DFT results

CuAuWTe4 in P-42c, temperature: 600, bands: hse06, carriers: holes, doping: 19
functional: AMSET without the carriers' screening of phonons (r2SCAN's bands fitted to HSE06's, with spin-orbit coupling)
Seebeck coefficient calculated with AMSET at 600 K and a hole concentration of 10¹⁹ cm⁻³: 362 μV/K
AMSET-calculated p-type power factor maximized over carrier concentration at 600 K: 24.3 μW/(cm K²)
p-type PF_max (AMSET, best axis, 600 K): 26.8 μW/(cm K²)
AMSET peak σS² along the most favorable axis divided by σS² along the least favorable axis at equal p-type doping and 600 K: 1.4
dimensionless figure of merit at 600 K, optimized over hole concentration, for an assumed phonon thermal conductivity: 0.74